Simulation summary

HSE06 ΔSCF on r2SCAN geometries gives Sb on Zr's site in monoclinic ZrO2 (P21/c) (charge -1, atom: O with 2 Zr at 2.08 to 2.11 Å and 1 Sb at 2.09 Å, 2.1 Å from the defect) (remark: such values missed their lab check) an O 1s binding energy shift with respect to the corresponding site in the pristine bulk of -0.01 eV and an O 1s core-level binding energy shift relative to the average over O sites in the perfect crystal of -0.26 eV.
r2SCAN ΔSCF gives an O atom (neighbours Ga at 1.90 Å (which has 5 O), Ga at 1.91 Å (4 O), In at 2.25 Å (6 O), In at 2.43 Å (6 O); 3.97 Å from the defect) at an O vacancy (charge +2; the missing O was bonded to 1 In and 2 Ga; nearest metals Ga at 2.1 Å, In at 2.4 Å, Ga at 2.6 Å, In at 3.3 Å and In at 3.3 Å) in amorphous In-Ga-O with In:Ga = 2:1 (remark: not checked against measurements; a learned potential made the glass; without the cell's charged background, about 0.2 eV higher per unit of positive charge) a XPS chemical shift ΔE_b of the O 1s level relative to its mean in the defect-free film of 0.51 eV.
HSE06 ΔSCF on r2SCAN geometries gives an aluminum-for-yttrium substitution in cubic Y₂O₃ (charge 0, on the Y site with 6 O at 2.25 to 2.33 Å, atom: O with 1 Al at 1.85 Å and 3 Y at 2.36 to 2.40 Å, 1.8 Å from the defect) (remark: such values missed their lab check) an O 1s XPS chemical shift relative to the defect-free host of 0.35 eV.
HSE06 ΔSCF on r2SCAN geometries predicts that a complex of a boron-for-gallium substitution and an oxygen-for-arsenic substitution in cubic GaAs (charge +1, atom: O with 1 B at 1.32 Å and 1 Ga at 1.99 Å, part of the defect) (remark: such values missed their lab check; one k-point can split like atoms by about 0.3 eV) has an O 1s core-level binding energy shift relative to substitutional O on the As site in charge state +1 of 0.30 eV.
HSE06 ΔSCF predicts that an O atom (bonded to 2 Al at 1.71 to 1.73 Å with an angle of 140°; 1.5 Å into the amorphous Al2O3 from the interface at the N face (000-1) of Al0.25Ga0.75N) in a stack of Al₂O₃/Al₀.₂₅Ga₀.₇₅N(0001) interface (remark: atoms' shifts narrowly missed their lab check; one small model of the interface; the glass has partly ordered) has an O 1s binding energy shift relative to the average inside the amorphous Al₂O₃ of -1.32 eV.
r2SCAN ΔSCF on HSE06 geometries gives an O atom (bonded to 4 Hf at 2.07 to 2.27 Å; 6.0 Å into the amorphous HfO2 from the interface) in a stack of HfO₂/Ga-terminated GaAs(001) (remark: atoms' shifts narrowly missed their lab check; one small model of the interface) an O 1s binding energy shift relative to the average inside the amorphous HfO₂ of 0.55 eV.
HSE06 ΔSCF on r2SCAN geometries gives a complex of a carbon-for-oxygen substitution and the hydrogen interstitial in bixbyite In₂O₃ (charge -1, atom: O with 4 In at 2.09 to 2.36 Å, 2.8 Å from the defect) (remark: such values missed their lab check) an O 1s XPS chemical shift relative to the defect-free host of -0.82 eV.
PBEsol ΔSCF on r2SCAN+rVV10 geometries predicts that an O atom (in CH3O3S; bonded to S, and to Al of the surface; accepting an H bond from O) of the adsorbed product of the step OH* + MeSO3H → O3SMe* + H2O on hydroxylated (0001) surface of α-Al₂O₃ with a bridging OH density of 15.3 nm⁻² (coverage 0.73 per nm²) (remark: not checked against measurements; the product may have lower forms) has an O 1s XPS chemical shift from O bound to S in gas-phase methanesulfonic acid (MSA) of -1.90 eV.
HSE06 ΔSCF on r2SCAN geometries predicts that an O atom (of a hydroxyl; neighbours Ga at 1.86 Å (which has 4 O), In at 2.09 Å (6 O); H at 1.034 Å; 1.03 Å from the defect) at interstitial H (charge +1; as a hydroxyl; nearest metals Ga at 2.5 Å, Ga at 2.5 Å, In at 2.6 Å, Ga at 2.7 Å and In at 3.1 Å) in non-crystalline In–Ga–Zn oxide with [In]:[Ga]:[Zn] = 2:2:1 (remark: a learned potential made the glass; without the cell's charged background, about 0.2 eV higher per unit of positive charge) has a XPS chemical shift ΔE_b of the O 1s level relative to its mean in the defect-free film of 1.03 eV.
r2SCAN ΔSCF predicts that an O atom (bonded to 3 Hf at 2.04 to 2.14 Å; 4.7 Å into the monoclinic HfO2(001) from the electrode's outer plane) in a stack of monoclinic HfO2(001) between TaC(001) electrodes (remark: atoms' shifts narrowly missed their lab check; one small model of the interface; the shift's zero is unsure by a few tenths of an eV) has a ΔE_B(O 1s) relative to the m-HfO₂(001) average taken 3–5.5 Å from the metal electrode of -0.05 eV.
HSE06 ΔSCF on r2SCAN+rVV10 geometries gives a surface O atom (bonded to 6 La; 1.9 Å below the adsorbate-free surface's top heavy atom) beside the adsorbed product of the step Hf(NMe2)4 → Hf(NMe2)3* + NMe2* on hexagonal La₂O₃ with a bare (0001) surface (coverage 0.83 per nm²) (remark: its lab check passed, but had no case like this; the substrate's O line converged slowly; the product may have lower forms; a little less sure, as it converged slowly) an O 1s core-level shift with respect to the substrate line of -0.19 eV.
HSE06 ΔSCF on r2SCAN geometries gives an O atom (neighbours In at 2.01 Å (which has 4 O), In at 2.09 Å (5 O), In at 2.12 Å (5 O)) in non-crystalline In–Ga–Zn oxide with [In]:[Ga]:[Zn] = 2:1:1 (defect-free, quenched sample 1) (remark: not checked against measurements; a learned potential made the glass) a XPS chemical shift ΔE_b of the O 1s level relative to its mean in the defect-free film of -0.09 eV.